Computed values

When intermetallic BaSr$_2$In (I4/mmm) is calculated with HSE06, the calculated E$_g$ is 0.0 eV.